Computed values

glassy InGaZnO4, Ga atom (bonded to 4 O; 2.41 Å from the defect) at interstitial H (charge -1; as a hydroxyl; nearest metals Ga at 2.3 Å, In at 2.4 Å, Ga at 2.4 Å, Ga at 2.6 Å and In at 3.0 Å) | DFT (r2SCAN) (remark: not checked against measurements; a learned potential made the glass; metals trap two of the electrons, and in HSE06 such forms are almost never as stable as charge +1; includes a lasting rearrangement of the glass; without the cell's charged background, about 0.2 eV higher per unit of positive charge; with the core hole its sign may differ) | initial-state chemical shift of the Ga 1s binding energy from its mean in the defect-free film 0.36 eV | Ga 1s binding energy shift in the initial-state approximation, relative to the same atom without the defect 0.29 eV